Calculated properties

When the etch step HF(g) → F (on 1 Zr) + H (on 1 O) (HF splitting its H-F bond, starting over Zr and O) on hydroxylated monoclinic ZrO2(001), with 7.5 bridging OH per nm² (1.07 nm² cell) is calculated with HSE06-D3(BJ)//r2SCAN+rVV10, the computed gap of the thin slab with its surface states (before the step) is 5.52 eV, the highest occupied level of the slab (before the step, relative to vacuum) is -7.86 eV, the lowest unoccupied level of the slab (before the step, relative to vacuum) is -2.35 eV and the computed gap of the thin slab with its surface states (with the products adsorbed) is 5.48 eV.

We ran r2SCAN meta-GGA on a periodically ordered alloy containing 1 Mg_W per 16 W lattice sites in W [#229] (W15Mg (Pm-3m), neutral cell, [100] uniaxial tension with lateral and shear stresses relaxed) and found that its strain energy (at 1% tensile strain) is 1.8 meV/atom, its strain energy (at 2.5% tensile strain) is 11.0 meV/atom, its strain energy (at 5% tensile strain) is 41.5 meV/atom, its strain energy (at 7.5% tensile strain) is 87.1 meV/atom, its strain energy (at 10% tensile strain) is 142.4 meV/atom and its strain energy (at 12.5% tensile strain) is 202.8 meV/atom.

When the band of the Hf-Cl stretch of Cl bonded to Hf (one mode per cell) at the reacting site before the step O-HfCl2(OH)* + H2O → O-HfCl(OH)2* + HCl (earlier: HfCl4 binds at O-H and loses Cl as HCl, then H2O replaces the grafted group's Cl with OH, releasing HCl) on α-cristobalite SiO2(101) with a single-silanol density of 4.9 nm⁻² (1.6 nm² surface cell) is calculated with rev-vdW-DF2, the mean length of the stretching bonds is 2.344 Å.

When the reaction Si3H8* → SiH3SiHSiH3* + H* on Si-terminated Mo3Si(110) precovered with 8.9 Cl per nm² (1.35 nm² cell) is calculated with r2SCAN+rVV10//rev-vdW-DF2 (remark: the same calculation in rev-vdW-DF2 missed its lab check on clean surfaces' barriers; the saddle has no imaginary mode on a rigid slab; the layer rearranges into a higher form than its reference, and a lower one may exist; the barrier may be too low, as DFT didn't follow the whole path; the saddle is mainly another motion than the bond's breaking), the activation barrier from the adsorbed reactant is 2.39 eV and the energy of the transition state relative to the gas-phase reactant is 1.94 eV.

When the reaction AlH(CH3)2* → Al(CH3)2* + H* on Al-terminated γ-TiAl(110) precovered with 7.3 Br per nm² (supercell area of 1.37 nm²) is calculated with harmonic transition-state theory on rev-vdW-DF2 (remark: this method missed its lab check on clean surfaces' barriers; the layer has a lower arrangement that the search missed; the barrier may be too high, as the path starts above the reactants' lowest state; the saddle has no imaginary mode on a rigid slab; the surface itself rearranges; may include a further rebuilding of the surface; any barrier to entering the layer is left out), the log10 of the reaction probability per collision from the gas (300 °C, if the layer doesn't block it) is -0.5.

When the reaction Sc(Me-amd)Cp2* → Sc(cyclo[CCHCHCHCH])(Me-amd)(Cp)* + H* on Al/Sc-terminated Al3Sc(111) precovered with 10.3 Sc per nm² (2.03 nm² cell, Me-amd: N,N'-dimethylacetamidinate) is calculated with rev-vdW-DF2 (remark: this method missed its lab check on clean surfaces' barriers; the program warned about an electronic state; an adsorbate's ring lies on the surface, and has nearly left its metal; an adsorbed state may be short-lived; it may split as it lands; the barrier may be far too high, as the path may not begin at the reactant's lowest pose; the surface itself rearranges; the barrier may be far too high, as the top wasn't joined to the reactant; no saddle, as the path falls straight to the products), the energy of the proposed path's top above the adsorbed reactant is 0.37 eV.

When the etch step (*N)SiF3 + HF(g) → *NH + SiF4(g) (HF breaking the last Si-N back bond, with a neighbouring group of the surface as the proton's relay; once the site has reacted with 2 HF) on non-crystalline Si3N4 with surface concentrations [NH2] = 4.3 nm⁻² and [NH] = 4.3 nm⁻² (four-coordinate Si site, Si-F = 1.58/1.58/1.58 Å and Si-N = 1.67 Å in the initial state, 1.67 Å bond dissociates, 1.16 nm² periodic cell) is calculated with r2SCAN+rVV10 (remark: this method missed its lab check on barriers; a higher saddle may lie on the way; its edge-sharing tetrahedra may be unusually reactive; one patch of a glass that a learned potential made; one site of one small amorphous model; the surface is metastable, as it has a lower form), the activation barrier (from an intermediate) is 2.58 eV and the transition-state energy (relative to the separated reactants) is 1.54 eV.

We ran r2SCAN+rVV10 on Al-V co-doped m-HfO2 (P21/c), 6.25 cat% Al and 6.25 cat% V (zero external stress, random alloy modelled by one Hf28Al2V2O64 SQS) (remark: not checked against measurements) and found that its energy relative to the polar Pca21 phase is -37.5 meV per formula unit.

When the 8-formula-unit PbTiO3 perovskite supercell with 4 Zr substituted for Ti (unstressed Cc phase, one quasi-random configuration, a ≤ b ≤ c in the pseudocubic frame) is calculated with PBEsol on r2SCAN+rVV10 geometries (remark: this method missed its lab check), the optical permittivity along a is 6.81, the optical permittivity along b is 6.68 and the optical permittivity along c is 6.68.

When a Sc–Mg defect pair (Sc_Hf–Mg_Hf) in ferroelectric orthorhombic HfO2 (charge 0, spin 1/2, about C1 symmetry, nucleus: Sc with 6 O at 2.02 to 2.26 Å, part of the defect, 4.17 Å from the atom with the most spin) is calculated with PBEsol on HSE06 geometries (remark: transition-metal guests' couplings missed their lab check; a lower, rearranged state exists; the electron may be partly the host's own), the isotropic ⁴⁵Sc hyperfine coupling a is -1.57 MHz and the axial ⁴⁵Sc hyperfine coupling b (A∥ = a + 2b) is 0.77 MHz.

We ran optB88-vdW//rev-vdW-DF2 on SiHI2/NbSi2(10-12) (Si-terminated, Si precoverage 13.7 nm⁻²) (supercell area of 1.53 nm²) (remark: the same calculation in rev-vdW-DF2 missed its lab check on clean surfaces; the layer has a lower arrangement that the search missed) and found that its formation energy (against HI(g), SiH4(g) and H2(g)) is -2.57 eV.

When atomic N adsorbed on Mo(110) precovered with 2.3 acac per nm² (1.75 nm² cell, acac: acetylacetonate) is calculated with rev-vdW-DF2 (remark: the layer has a lower arrangement that the search missed), the shortest bond from adsorbate N to surface Mo is 1.96 Å.